DFT results

Calculations on trigonal CoGeRuO$_6$ [P-31c] with r2SCAN+U yield a plasma frequency of 1.44 eV, a rms Fermi velocity of 1.53 ×10⁵ m/s, a resistivity times mean free path of 37.6 ×10⁻¹⁶ Ω m², a lowest plasma frequency of 1.41 eV, a highest plasma frequency of 1.49 eV and a resistivity times mean free path along best axis of 35.7 ×10⁻¹⁶ Ω m².

Calculations on BaAg3Ge [I4mm] with r²SCAN yield a plasma frequency of 3.41 eV, a rms Fermi velocity of 5.38 ×10⁵ m/s, a resistivity times mean free path of 25.1 ×10⁻¹⁶ Ω m², a lowest plasma frequency of 3.20 eV, a highest plasma frequency of 3.78 eV and a resistivity times mean free path along best axis of 21.7 ×10⁻¹⁶ Ω m².

With r²SCAN, we obtain for rhombohedral La$_4$MgZn$_2$Ga [R-3m] a plasma frequency of 2.88 eV, a rms Fermi velocity of 2.79 ×10⁵ m/s, a resistivity times mean free path of 18.2 ×10⁻¹⁶ Ω m², a lowest plasma frequency of 2.68 eV, a highest plasma frequency of 2.98 eV and a resistivity times mean free path along best axis of 17.2 ×10⁻¹⁶ Ω m².

With r²SCAN, we obtain for monoclinic HfTi$_2$NiPd$_3$As$_4$ [Pm] a plasma frequency of 0.91 eV, a rms Fermi velocity of 2.07 ×10⁵ m/s, a resistivity times mean free path of 129 ×10⁻¹⁶ Ω m², a lowest plasma frequency of 0.67 eV, a highest plasma frequency of 1.04 eV and a resistivity times mean free path along best axis of 88.4 ×10⁻¹⁶ Ω m².

Calculations on cubic CrAs$_3$ [Im-3] with r²SCAN yield a plasma frequency of 1.24 eV, a rms Fermi velocity of 3.14 ×10⁵ m/s, a resistivity times mean free path of 123 ×10⁻¹⁶ Ω m² and a spin polarisation of current of -52 %.

Calculations on tetragonal Ta$_5$Mo$_4$Pd [P4/mmm] with r²SCAN yield a plasma frequency of 4.56 eV, a rms Fermi velocity of 4.68 ×10⁵ m/s, a resistivity times mean free path of 12.4 ×10⁻¹⁶ Ω m², a lowest plasma frequency of 3.97 eV, a highest plasma frequency of 4.83 eV and a resistivity times mean free path along best axis of 10.7 ×10⁻¹⁶ Ω m².

With r2SCAN+U, we obtain for monoclinic CuMnRuO$_6$ [C2/c] a plasma frequency of 0.40 eV, a rms Fermi velocity of 0.84 ×10⁵ m/s, a resistivity times mean free path of 288 ×10⁻¹⁶ Ω m², a lowest plasma frequency of 0.21 eV, a highest plasma frequency of 0.59 eV and a resistivity times mean free path along best axis of 141 ×10⁻¹⁶ Ω m².

Calculations on monoclinic Sc₄IrCl₄ [C2/c] with r²SCAN yield a plasma frequency of 1.10 eV, a rms Fermi velocity of 1.57 ×10⁵ m/s, a resistivity times mean free path of 66.3 ×10⁻¹⁶ Ω m², a lowest plasma frequency of 0.96 eV, a highest plasma frequency of 1.27 eV and a resistivity times mean free path along best axis of 58.9 ×10⁻¹⁶ Ω m².

Calculations on Nb2MoB6 [P6/mmm] with r²SCAN yield a plasma frequency of 5.78 eV, a rms Fermi velocity of 5.88 ×10⁵ m/s, a resistivity times mean free path of 9.30 ×10⁻¹⁶ Ω m², a lowest plasma frequency of 5.69 eV, a highest plasma frequency of 5.96 eV and a resistivity times mean free path along best axis of 8.96 ×10⁻¹⁶ Ω m².

Calculations on monoclinic LaNi$_3$CuZn [P2/m] with r²SCAN yield a plasma frequency of 3.17 eV, a rms Fermi velocity of 4.12 ×10⁵ m/s, a resistivity times mean free path of 21.8 ×10⁻¹⁶ Ω m², a lowest plasma frequency of 2.62 eV, a highest plasma frequency of 3.48 eV and a resistivity times mean free path along best axis of 18.2 ×10⁻¹⁶ Ω m².

Calculations on orthorhombic Ca$_6$Ag$_5$Al [Immm] with r²SCAN yield a plasma frequency of 4.79 eV, a rms Fermi velocity of 6.11 ×10⁵ m/s, a resistivity times mean free path of 14.2 ×10⁻¹⁶ Ω m², a lowest plasma frequency of 4.11 eV, a highest plasma frequency of 5.56 eV and a resistivity times mean free path along best axis of 11.0 ×10⁻¹⁶ Ω m².

With r²SCAN, we obtain for rhombohedral Cr$_4$Co$_8$Al$_3$Ge [R-3m] a plasma frequency of 2.14 eV, a rms Fermi velocity of 2.14 ×10⁵ m/s, a resistivity times mean free path of 24.0 ×10⁻¹⁶ Ω m², a lowest plasma frequency of 2.07 eV, a highest plasma frequency of 2.18 eV and a resistivity times mean free path along best axis of 23.3 ×10⁻¹⁶ Ω m².

With r2SCAN+rVV10, we obtain for orthorhombic BaAgSn$_2$S$_4$ [Cmcm] a plasma frequency of 2.15 eV, a rms Fermi velocity of 3.42 ×10⁵ m/s, a resistivity times mean free path of 38.5 ×10⁻¹⁶ Ω m², a lowest plasma frequency of 1.64 eV, a highest plasma frequency of 2.41 eV and a resistivity times mean free path along best axis of 31.9 ×10⁻¹⁶ Ω m².

Calculations on tetragonal RuInSn [P4/nmm] with r²SCAN yield a plasma frequency of 3.97 eV, a rms Fermi velocity of 6.52 ×10⁵ m/s, a resistivity times mean free path of 20.7 ×10⁻¹⁶ Ω m², a lowest plasma frequency of 3.97 eV, a highest plasma frequency of 3.98 eV and a resistivity times mean free path along best axis of 20.2 ×10⁻¹⁶ Ω m².

With r²SCAN, we obtain for Heusler Rh$_2$MnSn a plasma frequency of 4.84 eV, a rms Fermi velocity of 6.87 ×10⁵ m/s, a resistivity times mean free path of 15.6 ×10⁻¹⁶ Ω m² and a spin polarisation of current of 86 %.

With r²SCAN, we obtain for YZrTi [Pmmn] a plasma frequency of 1.04 eV, a rms Fermi velocity of 1.94 ×10⁵ m/s, a resistivity times mean free path of 100 ×10⁻¹⁶ Ω m², a lowest plasma frequency of 0.83 eV, a highest plasma frequency of 1.24 eV and a resistivity times mean free path along best axis of 85.9 ×10⁻¹⁶ Ω m².

Calculations on CaCu4Si2 [I4/mcm] with r²SCAN yield a plasma frequency of 5.20 eV, a rms Fermi velocity of 7.62 ×10⁵ m/s, a resistivity times mean free path of 14.7 ×10⁻¹⁶ Ω m², a lowest plasma frequency of 5.00 eV, a highest plasma frequency of 5.56 eV and a resistivity times mean free path along best axis of 12.6 ×10⁻¹⁶ Ω m².

With r²SCAN, we obtain for tetragonal CaCo$_2$B$_2$ [I4/mmm] a plasma frequency of 2.03 eV, a rms Fermi velocity of 3.73 ×10⁵ m/s, a resistivity times mean free path of 46.6 ×10⁻¹⁶ Ω m², a lowest plasma frequency of 1.63 eV, a highest plasma frequency of 2.20 eV and a resistivity times mean free path along best axis of 40.6 ×10⁻¹⁶ Ω m².

Calculations on tetragonal SrCa$_2$GaN [P4/mmm] with r2SCAN+rVV10 yield a plasma frequency of 2.34 eV, a rms Fermi velocity of 3.48 ×10⁵ m/s, a resistivity times mean free path of 32.9 ×10⁻¹⁶ Ω m², a lowest plasma frequency of 2.32 eV, a highest plasma frequency of 2.39 eV and a resistivity times mean free path along best axis of 32.9 ×10⁻¹⁶ Ω m².

With r²SCAN, we obtain for SrCuAu2 [R-3m] a plasma frequency of 4.87 eV, a rms Fermi velocity of 9.17 ×10⁵ m/s, a resistivity times mean free path of 19.8 ×10⁻¹⁶ Ω m², a lowest plasma frequency of 2.78 eV, a highest plasma frequency of 5.63 eV and a resistivity times mean free path along best axis of 15.5 ×10⁻¹⁶ Ω m².

Calculations on Co5Pt [P-62m] with r²SCAN yield a plasma frequency of 5.90 eV, a rms Fermi velocity of 4.30 ×10⁵ m/s, a resistivity times mean free path of 7.93 ×10⁻¹⁶ Ω m², a lowest plasma frequency of 5.72 eV, a highest plasma frequency of 5.99 eV and a resistivity times mean free path along best axis of 6.48 ×10⁻¹⁶ Ω m².

Calculations on hexagonal SrAu$_2$Zn$_3$ [P6/mmm] with r²SCAN yield a plasma frequency of 6.51 eV, a rms Fermi velocity of 8.94 ×10⁵ m/s, a resistivity times mean free path of 11.4 ×10⁻¹⁶ Ω m², a lowest plasma frequency of 5.51 eV, a highest plasma frequency of 8.14 eV and a resistivity times mean free path along best axis of 7.91 ×10⁻¹⁶ Ω m².

With r²SCAN, we obtain for orthorhombic La$_5$CoZn$_2$ [Pbam] a plasma frequency of 2.31 eV, a rms Fermi velocity of 2.30 ×10⁵ m/s, a resistivity times mean free path of 22.3 ×10⁻¹⁶ Ω m², a lowest plasma frequency of 1.76 eV, a highest plasma frequency of 2.97 eV and a resistivity times mean free path along best axis of 13.7 ×10⁻¹⁶ Ω m².

With r²SCAN, we obtain for rhombohedral HfTaCN [R3m] a plasma frequency of 6.96 eV, a rms Fermi velocity of 8.64 ×10⁵ m/s, a resistivity times mean free path of 9.20 ×10⁻¹⁶ Ω m², a lowest plasma frequency of 5.36 eV, a highest plasma frequency of 7.64 eV and a resistivity times mean free path along best axis of 7.81 ×10⁻¹⁶ Ω m².

Calculations on orthorhombic TbIrGe$_2$ [Immm] with r²SCAN yield a plasma frequency of 3.23 eV, a rms Fermi velocity of 5.22 ×10⁵ m/s, a resistivity times mean free path of 26.1 ×10⁻¹⁶ Ω m², a lowest plasma frequency of 2.28 eV, a highest plasma frequency of 4.54 eV and a resistivity times mean free path along best axis of 13.4 ×10⁻¹⁶ Ω m².

Calculations on tetragonal Ca$_2$ZnGa [P4/mmm] with r²SCAN yield a plasma frequency of 5.52 eV, a rms Fermi velocity of 7.39 ×10⁵ m/s, a resistivity times mean free path of 12.8 ×10⁻¹⁶ Ω m², a lowest plasma frequency of 4.86 eV, a highest plasma frequency of 5.83 eV and a resistivity times mean free path along best axis of 11.6 ×10⁻¹⁶ Ω m².

With r²SCAN, we obtain for Ni3Zn2Ga2 [R-3m] a plasma frequency of 5.62 eV, a rms Fermi velocity of 7.52 ×10⁵ m/s, a resistivity times mean free path of 11.9 ×10⁻¹⁶ Ω m², a lowest plasma frequency of 4.59 eV, a highest plasma frequency of 6.07 eV and a resistivity times mean free path along best axis of 10.1 ×10⁻¹⁶ Ω m².

Calculations on tetragonal Sc$_6$RhAg [I4/mmm] with r²SCAN yield a plasma frequency of 2.03 eV, a rms Fermi velocity of 2.32 ×10⁵ m/s, a resistivity times mean free path of 31.3 ×10⁻¹⁶ Ω m², a lowest plasma frequency of 0.89 eV, a highest plasma frequency of 2.41 eV and a resistivity times mean free path along best axis of 23.1 ×10⁻¹⁶ Ω m².

With r²SCAN, we obtain for orthorhombic Sr$_3$Au$_2$In$_9$ [Immm] a plasma frequency of 3.87 eV, a rms Fermi velocity of 6.77 ×10⁵ m/s, a resistivity times mean free path of 23.4 ×10⁻¹⁶ Ω m², a lowest plasma frequency of 3.54 eV, a highest plasma frequency of 4.31 eV and a resistivity times mean free path along best axis of 19.3 ×10⁻¹⁶ Ω m².

With r2SCAN+rVV10, we obtain for orthorhombic RuOI$_2$ [Immm] a plasma frequency of 0.79 eV, a rms Fermi velocity of 2.38 ×10⁵ m/s, a resistivity times mean free path of 201 ×10⁻¹⁶ Ω m², a lowest plasma frequency of 0.74 eV, a highest plasma frequency of 0.81 eV and a resistivity times mean free path along best axis of 191 ×10⁻¹⁶ Ω m².

Calculations on tetragonal Mg$_5$Zr$_3$ [P4/mmm] with r²SCAN yield a plasma frequency of 3.70 eV, a rms Fermi velocity of 5.06 ×10⁵ m/s, a resistivity times mean free path of 20.9 ×10⁻¹⁶ Ω m², a lowest plasma frequency of 2.69 eV, a highest plasma frequency of 4.12 eV and a resistivity times mean free path along best axis of 16.9 ×10⁻¹⁶ Ω m².

Calculations on tetragonal AgAu$_2$ [I4$_1$/amd] with r²SCAN yield a plasma frequency of 7.81 eV, a rms Fermi velocity of 12.5 ×10⁵ m/s, a resistivity times mean free path of 10.5 ×10⁻¹⁶ Ω m², a lowest plasma frequency of 7.72 eV, a highest plasma frequency of 7.97 eV and a resistivity times mean free path along best axis of 9.93 ×10⁻¹⁶ Ω m².